Computed values

| Formula | Space group | System | Method | Remark | Electron band mass [m₀] |
|---|---|---|---|---|---|
| Al₂Ga₂B₃As₇ | I4̄m2 | - | PBE+D3 | - | 0.29 |
| SnZr₂Pb₃O₉ | P4/mmm | at 4 GPa | revPBE | doubtful | 0.29 |